optB88-vdW//rev-vdW-DF2 gives cyclo[CH(SiH)CHCHCHCH]* dissociating to (Cp)* + SiH* on the molybdenum/silicon-terminated tetragonal MoSi2(110) surface (remark: the same calculation in rev-vdW-DF2 missed its lab check) an energy barrier for the surface reaction from the adsorbed initial state of 0.67 eV.

binary-encounter-Bethe (BEB) theory on G0W0 levels//ωB97X-D3(BJ) gives gaseous Mo(C6H6)(CO) (name: (benzene)(carbonyl)molybdenum) (remark: not checked against measurements) a total electron ionization cross section at 8 eV of 1.03 Å², a total electron ionization cross section at 10 eV of 2.62 Å², a total electron ionization cross section at 12 eV of 4.34 Å², a total electron ionization cross section at 15 eV of 7.26 Å², a total electron ionization cross section at 20 eV of 12.5 Å² and a total electron ionization cross section at 30 eV of 19.6 Å².

r2SCAN on HSE06 geometries predicts that a nearest-neighbor H_i–Ti_Hf pair in ferroelectric orthorhombic HfO2 (charge -2, spin 1/2, about C1 symmetry, nucleus: O with 2 Hf at 2.05 to 2.07 Å, 1 Ti at 2.08 Å and 1 H at 2.34 Å, 2.08 Å from the atom with the most spin) (remark: the electron may be partly the host's own) has a ¹⁷O quadrupolar coupling constant CQ of 1.37 MHz and a ∫(ρ↑ − ρ↓) dV over the atom's Voronoi cell of -0.005 electrons.

HSE06-D3(BJ)//r2SCAN+rVV10 predicts that the etch step F2(g) → F (on a further Ge) + F (on the site's own Ge), with the surface's Ge-Ge and Ge-Ge (the named bond) parted, and Ge-H formed (the first reaction of F2 near the Ge-Ge back bond of (*Ge)3GeH) on H-terminated Ge(111) (one H per surface Ge atom) (in-plane cell area of 1.25 nm²) (remark: its k-points omit Γ, so the gap may be too wide) has a theoretical pre-reaction bandgap of the thin slab with surface states of 1.82 eV, a pre-reaction highest occupied energy level of the slab with respect to vacuum of -4.86 eV, an energy of the lowest unoccupied state of the initial slab, referenced to vacuum of -3.04 eV and a theoretical band gap of the thin slab with adsorbed products, including surface states of 1.31 eV.

LC-ωPBE-D3(BJ)/SMD//B3LYP-D4 gives HF/HCl etching of the Si–O bond of Si(OH)2–O in the cyclic cluster Si(OH)2O(SiH2O)2 modelling strained SiO2, in aqueous solution (with 3 extra water molecules treated explicitly, 1 mol L⁻¹ preassembled etchant, via an associative pathway) (remark: this method missed its lab check) a reactant-complex free energy at 25 °C, referenced to the free reactants of 20.1 kJ mol⁻¹, a relative Gibbs energy of TS1 (Si-F bond forming and H transfer, 25 °C, separated reactants taken as zero) of 61.7 kJ mol⁻¹, a ΔG of the first intermediate (adduct) vs. separated reactants at 25 °C of 38.5 kJ mol⁻¹, a Gibbs energy ΔG of the 2nd intermediate (addition complex) relative to the infinitely separated reactants at 25 °C of 47.6 kJ mol⁻¹ and a G_rel of the product complex (25 °C, reference: infinitely separated reactants) of -4.7 kJ mol⁻¹.

r2SCAN ΔSCF gives a Zn atom (neighbours O at 1.93, 1.99 and 2.04 Å; H at 1.62 Å; nearest metal Zn at 2.81 Å; 1.62 Å from the defect) at an O vacancy holding one H (charge +1; as H on metal; the missing O was bonded to 2 In and 2 Zn; nearest metals Zn at 1.8 Å, Zn at 2.0 Å, In at 2.1 Å, In at 3.0 Å and In at 3.7 Å) in amorphous In-Zn mixed oxide with a molar In-to-Zn ratio of 2:1 (remark: not checked against measurements; a learned potential made the glass; includes a lasting rearrangement of the glass; without the cell's charged background, about 0.2 eV higher per unit of positive charge) a ΔBE(Zn 2p) relative to the Zn mean in the defect-free film of 0.48 eV.

ωB97M-V/C-PCM//B3LYP-D4 gives the hydrolysis of the Si-Si bond in SiH2(SiH3)-SiH3 (a cluster model of silicon) in aqueous solution (in water alone, 1 additional explicit solvent water, direct route with no adduct) (remark: this method missed its lab check) a reactant-complex free energy at 25 °C, referenced to the free reactants of 26.2 kJ mol⁻¹, a Gibbs energy of the transition state relative to the separated reactants (Si-O forming, Si-Si breaking and H transfer, 25 °C) of 161.5 kJ mol⁻¹ and a G_rel of the product complex (25 °C, reference: infinitely separated reactants) of -45.5 kJ mol⁻¹.

r2SCAN+rVV10 predicts that the etch step *Ga + *OH + HBr(g) → *Ga-Br + H2O(g) (HBr turning OH into H2O) on hydroxylated β-Ga2O3(010), with 5.8 terminal OH and 5.8 bridging OH per nm² (1.37 nm² cell) (remark: the saddle covers only a later part of the step; so low a frequency is only rough) has a lower limit on the imaginary-mode frequency νi at the saddle point of 49 cm⁻¹.

ωB97M-V//ωB97X-D3(BJ) gives the gas-phase silylation NbH3Cp2 + Si2H6 → NbH2(SiH3)Cp2 + SiH4 (remark: not checked against measurements) an enthalpy of activation at 298 K (singlet pathway, from separated reactants) of 193.2 kJ mol⁻¹.

r2SCAN-D4/SMD//B3LYP-D4 predicts that aqueous-phase Si–O bond scission in the SiO2 cluster model Si(OSiH3)2F-OSiH3 by CH3COOH (explicit solvation by 3 further H2O, 1 mol dm⁻³ etchant, by an associative mechanism) (remark: this method missed its lab check) has a reactant-complex free energy at 25 °C, referenced to the free reactants of 24.4 kJ mol⁻¹, a Gibbs free energy of the first transition state (Si-O bond formation) relative to the separated reactants at 25 °C of 56.9 kJ mol⁻¹, a free energy of the adduct intermediate relative to the isolated reactants at 25 °C of 51.3 kJ mol⁻¹, a Gibbs free energy of TS2 (Si–O bond cleavage with H transfer) relative to the separated reactants at 25 °C of 79.0 kJ mol⁻¹ and a G_rel of the product complex (25 °C, reference: infinitely separated reactants) of 62.2 kJ mol⁻¹.

DD-PBE0 on HSE06 geometries predicts that vanadium incorporated on the silicon sublattice in sinoite (Si2N2O) (charge -1, spin 1, about C1 symmetry, nucleus: Si with 1 O at 1.63 Å and 3 N at 1.68 to 1.74 Å, 3.06 Å from the atom with the most spin) has a ∫(ρ↑ − ρ↓) dV over the atom's Voronoi cell of 0.006 electrons.

DD-PBE0 on HSE06 geometries predicts that a nearest-neighbor Te_Si–Pt_Si pair in Si (charge +1, spin 1/2, about Cs symmetry, nucleus: Si with 4 Si at 2.35 to 2.36 Å, 5.88 Å from the atom with the most spin, mean of 2 alike) (remark: the isotropic part lacks core polarization) has an isotropic ²⁹Si hyperfine parameter A_iso of -22.9 MHz and an anisotropic part b of the silicon-29 hyperfine interaction (where A∥ = a + 2b) of -4.10 MHz.

rev-vdW-DF2//r2SCAN+rVV10 predicts that the etch step CH3F(g) → CH3 (on 1 Si) + F (on 1 Si) (CH3F breaking its C-F bond) on bare 4H-SiC(11-20) (1.07 nm² cell) (remark: not checked against measurements) has an energy of the lowest-lying product found for the same dissociation relative to the separated reactants (connectivity may differ from that written) of -4.13 eV.

r²SCAN gives Co on La's site in hexagonal La2O3 [P-3m1] (net spin 6 μB at charge +2 and 5 μB at charge +1) (remark: the same atoms are lower as another defect; the spin is unsure; one charge would lose its carrier to a band; the host also self-traps holes; such energies were too low in their lab check) a vertical photoionization energy for hole emission from charge state +2 of 0.83 eV.

r2SCAN on HSE06 geometries gives a nearest-neighbor Li_i–Ga_Si pair in alpha-quartz SiO2 (charge +1, spin 1/2, about C1 symmetry, nucleus: O with 2 Si at 1.59 to 1.64 Å, 2.52 Å from the atom with the most spin) (remark: HSE06, which gave the structure, may spread the hole too far; in a test radical the isotropic part was over 25% off the all-electron value) an isotropic ¹⁷O HFCC of -15.1 MHz and an A_dip(¹⁷O) (A∥ = A_iso + 2A_dip) of -17.3 MHz.

PW6B95-D3(BJ)//ωB97X-D3(BJ) predicts that the gas-phase reaction Rh(hfac)(CO) + CH3OH → RhH(CH3O)(hfac)(CO) (hfac: hexafluoroacetylacetonate) (remark: the same calculation in ωB97M-V missed its lab check on transition metals' reaction enthalpies) has an enthalpy change of the reaction at 298 K of -20.7 kJ mol⁻¹.

rev-vdW-DF2 gives SiH3Cl* on TaSi2(10-12) (Si-terminated) with 15.7 F per nm² pre-adsorbed (A = 1.53 nm²) (remark: this method missed its lab check on clean surfaces; the surface itself rearranges; the layer rearranges into a lower form than its reference; an adsorbed state may be short-lived; it may split as it lands; the layer has a lower arrangement that the search missed; the search may have missed a lower arrangement of the layer; may include a further rebuilding of the surface; it binds differently on the clean surface) a shift in adsorption energy vs. the clean surface (positive if weaker) of 0.59 eV.

HSE06 on r2SCAN geometries predicts that a Ga atom (bonded to 4 O; 1.98 Å from the defect) at an O vacancy (charge +2; the missing O was bonded to 2 Ga and 1 Zn; nearest metals Ga at 1.7 Å, Ga at 2.0 Å, Zn at 2.3 Å, Ga at 2.6 Å and Ga at 2.7 Å) in amorphous Ga-Zn mixed oxide with a molar Ga-to-Zn ratio of 1:1 (remark: such values missed their lab check; a learned potential made the glass) has a C_Q (e²qQ/h) of ⁷¹Ga of 27.2 MHz.

r2SCAN-D4//ωB97X-D3(BJ) gives the reaction of BBr2F with HF to form BBrF2 and HBr in the gas phase (remark: the same calculation in ωB97M-V missed its lab check on activation energies) an enthalpy of activation at 298 K (singlet pathway, from separated reactants) of 27.3 kJ mol⁻¹.

ωB97X-D3(BJ) gives the gas-phase insertion RhCl(CO)2 + GeH2 → Rh(GeH2Cl)(CO)2 (remark: the bond is only partly broken in the product) a reaction entropy ΔSr (298 K, 1 bar) of -167.5 J/(mol K) and a vibrational zero-point term in ΔrH of 13.7 kJ mol⁻¹.

DD-PBE0 on HSE06 geometries gives Na on Ga's site in zinc-blende GaAs [F-43m] (charge -1, spin 1/2, about C3v symmetry, nucleus: As with 3 Ga at 2.44 Å and 1 Na at 2.68 Å, with the most spin) (remark: rough, as it's sensitive to the k-mesh) an eQV_zz/h at the ⁷⁵As nucleus of 35.6 MHz.

optB88-vdW//rev-vdW-DF2 gives the surface reaction CH3CH2I(ads) → CH3CHI(ads) + H(ads) on Cp-covered Ir(111) (1.9 Cp nm⁻²) (A = 1.61 nm²) (remark: not checked against measurements; the layer has a lower arrangement that the search missed) a surface reaction energy ΔE, each adsorbate in its own cell of -0.09 eV.

r²SCAN predicts that the 108 O atoms in amorphous In-Ga mixed oxide with a molar In-to-Ga ratio of 2:1 (defect-free, melt-quenched sample 6) (remark: not checked against measurements; a learned potential made the glass) has an initial-state O 1s BE shift vs. the overall O mean, averaged over the 13 atoms with 1 In and 2 Ga nearest neighbors of -0.04 eV.

DD-PBE0 on HSE06 geometries predicts that Zn on Sn's site in rutile SnO2 [P42/mnm] (charge +2, spin 2, about C2v symmetry, nucleus: Sn with 6 O at 2.01 to 2.16 Å, 2.16 Å from the atom with the most spin, mean of 2 alike) (remark: a lower, rearranged state exists) has a ∫(ρ↑ − ρ↓) dV over the atom's Voronoi cell of -0.006 electrons.

r²SCAN gives a Zn atom (bonded to 4 O; 2.39 Å from the defect) at interstitial H (charge -1; as a hydroxyl; nearest metals Zn at 2.2 Å, Zn at 2.4 Å, Zn at 2.4 Å, Zn at 2.4 Å and Zn at 2.8 Å) in amorphous Ga-Zn mixed oxide with a molar Ga-to-Zn ratio of 1:5 (remark: such values missed their lab check; a learned potential made the glass; it may ionize in a larger cell; metals trap two of the electrons, and in HSE06 such forms are almost never as stable as charge +1; includes a lasting rearrangement of the glass) a C_Q(⁶⁷Zn) of -20.6 MHz and an EFG asymmetry parameter η of 0.58.

rev-vdW-DF2 gives an ordered monolayer of the carboxylic acid C12H24O2 (R-COOH → RCOO* + ½ H2, R = undecyl) on clean Al(111) (remark: not checked against measurements; a thicker slab binds a little more weakly; a small difference, which magnifies errors) a ΔE_rxn per additional molecule for a coverage change from 3.63 to 4.15 nm⁻² (exothermic if negative) of -2.7 eV and a ΔE_rxn per additional molecule for a coverage change from 4.15 to 4.84 nm⁻² (exothermic if negative) of -2.5 eV.

rev-vdW-DF2 predicts that the reaction Rh(CH2CHCH2)(CO)2(g) + 3 O2(g) → Rh(s) + 3 CO2(g) + 2 CO(g) + 5/2 H2(g) (remark: this method missed its lab check, putting depositions too far uphill) has a reaction energy (electronic) of -10.77 eV, a ΔG_rxn (200 °C, each gas at 1 bar) of -13.12 eV, a ΔG_rxn (300 °C, each gas at 1 bar) of -13.52 eV and a ΔG_rxn (400 °C, each gas at 1 bar) of -13.92 eV.

r2SCAN + T-matrix and Boltzmann transport predicts that Mn_Zn in ZnO (neutral charge state, spin moment 5 μB, defect density 1×10²⁰ cm⁻³) (remark: this method missed its lab check; leaves out scattering by the defect's spin or reorientation; the longest shear waves are probably too slow) has an average phonon-defect scattering rate at 0.5 THz due to the mass difference only of 0.00031 ns⁻¹ and an average phonon-defect scattering rate at 1 THz due to the mass difference only of 0.0047 ns⁻¹.

PBEsol on HSE06 geometries predicts that a nearest-neighbor V_N–Mg_Al pair in AlN (charge -1, spin 1/2, about Cs symmetry, nucleus: N with 4 Al at 1.88 to 1.90 Å, 1.9 Å from the atom with the most spin, mean of 2 alike) has a ¹⁴N isotropic hyperfine coupling constant of 13.0 MHz, a nitrogen-14 anisotropic hyperfine parameter (A∥ − a)/2 of 1.07 MHz, a ¹⁴N NQCC of 0.15 MHz and a ∫(ρ↑ − ρ↓) dV over the atom's Voronoi cell of 0.026 electrons.

HISS gives C on Si's site near the interface of nitrided SiO2 on the polar faces of 4H-SiC (3.2 Å into the 4H-SiC from interface 1, the Si face, (0001), of 4H-SiC against nitrided SiO2) (remark: one site in one model; the same calculation in HSE06 missed its lab check) an ε(+1/0) − E_VBM, 4H-SiC of 0.85 eV and an ε(0/-1) − E_VBM, 4H-SiC of 3.03 eV.

PBEsol predicts that the band of the wag of NH2 bonded to Hf and Si (the 3rd highest in wavenumber of 3 such; one mode per cell) at the reacting site after the step N-H* + HfCl4 → N-HfCl3* + HCl on (0001) face of beta-Si3N4 carrying 6.0 NH2 sites and 6.0 NH sites per nm² (simulation cell of 1.5 nm²) (remark: not checked against measurements; the product may have lower forms; less sure, as it couples to atoms that were held) has an IR intensity per cell from the dynamic dipole normal to the surface of 15 km/mol.

r²SCAN gives a Ga dangling bond (backed by two As and one O) with Ge in place of the Ga near the interface of Al2O3 on cation-terminated In0.5Ga0.5As(001) (0.3 Å into the In0.5Ga0.5As from interface 2, the lower cation-terminated (001) face of In0.5Ga0.5As against Al2O3) (remark: one site in one model; one charge is only metastable; the same calculation in HSE06 missed its lab check) a defect transition level (0/-1) above EV of In0.5Ga0.5As of 1.60 eV.